Calculated properties

Q: What does PBEsol give for the zinc-blende phase of Al₀.₆₇Sc₀.₃₃N in which magnesium substitutes for 4.17% of the cations and oxygen for 4.17% of the anions (0 GPa, Al₃₀Sc₁₆Mg₂N₄₆O₂ quasirandom supercell, single configuration) (remark: not checked against measurements)?
A: The a is 4.542 Å.

Task: estimate the LDA result for perovskite SrHfO3 with 1 La for Sr and 1 N for O in 8 formula units (lowest arrangement found, stress-free, space group Pm, pseudocubic axes a ≤ b ≤ c) (remark: not checked against measurements).
Answer: lattice constant a 4.035 Å, unit-cell edge length b 4.037 Å, lattice constant c 4.048 Å, volume per formula unit 65.93 Å^3, mean metal–anion–metal bridging angle between octahedra 154.7 ° and maximum deviation of the cell angles from 90° 0.6 °

Q: What does PBEsol give for ZrO₂ (polar orthorhombic Pca2₁) doped with Tm on 12.5% of the cation sublattice and charge-balanced by vacancies on 3.12% of O sites (0 GPa, Zr₂₈Tm₄O₆₂ quasirandom supercell, single configuration) (remark: not checked against measurements)?
A: The a is 5.246 Å, the cell parameter b is 5.092 Å and the c is 5.118 Å.

Experimentally, Pd2Si (P-62m) has a = 6.48, c = 3.42 Å (C22).
Q: What does PBEsol give for Pd2Si [P-62m]?
A: The lattice constant a is 6.4622 Å and the lattice constant c is 3.4525 Å.

Task: estimate the r²SCAN+rVV10 result for h-BN-like GaN with 2.08% B substitution on the cation sublattice, layers constrained to be planar (0 GPa, Ga₄₇BN₄₈ quasirandom supercell, single configuration) (remark: not checked against measurements).
Answer: a 3.276 Å and c 4.774 Å

Q: What does PBEsol give for polar orthorhombic (Pca21) ZrO2 with Cd on 6.25% of the cation sites and compensating vacancies on 3.12% of the O sites (stress-free, one quasi-random Zr30Cd2O62 cell) (remark: not checked against measurements)?
A: The a is 5.257 Å, the cell parameter b is 5.049 Å and the c is 5.110 Å.

Q: What does r²SCAN+rVV10 give for Pca2₁ HfO₂ with Al on 3.12% and V on 3.12% of the cation sites (0 GPa, Hf₃₀AlVO₆₄ quasirandom supercell, single configuration) (remark: not checked against measurements)?
A: The a is 5.246 Å, the cell parameter b is 4.997 Å and the c is 5.032 Å.

Q: What does HSE06 give for ZrO₂ (polar orthorhombic Pca2₁) doped with Al on 6.25% of the cation sublattice and charge-balanced by vacancies on 1.56% of O sites (0 GPa, Zr₃₀Al₂O₆₃ quasirandom supercell, single configuration) (remark: not checked against measurements)?
A: The a is 5.260 Å, the cell parameter b is 5.038 Å and the c is 5.067 Å.

Q: What does PBEsol give for (Mg, Zr)-codoped wurtzite AlN (25% and 25% of cation sites, respectively) with the dopants ordered into continuous columns parallel to c (no external stress, supercell composition Al₂₄Mg₁₂Zr₁₂N₄₈) (remark: not checked against measurements)?
A: The a is 3.340 Å and the c is 4.960 Å.

Q: What does r2SCAN give for wurtzite ZnO doped with 8.33% Mn on the cation sites (0 GPa, Zn₄₄Mn₄O₄₈ quasirandom supercell, single configuration) (remark: not checked against measurements)?
A: The a is 3.246 Å and the c is 5.227 Å.

In the lab, Rh3V (Pm-3m) shows a = 3.795 Å (L1_2).
Q: What does r2SCAN give for Rh₃V [Pm-3m]?
A: The lattice constant a is 3.7742 Å.

Q: What does PBEsol give for a (100) superlattice of rutile TiO2 and SiO2 (3 and 1 cation planes in turn, stress-free, space group P2/m, the ideal rutile cell's axes) (remark: not checked against measurements)?
A: The lattice constant a is 4.524 Å, the unit-cell edge length b is 4.491 Å, the lattice constant c is 2.870 Å, the volume per formula unit is 29.15 Å^3 and the maximum deviation of the cell angles from 90° is 0.6 °.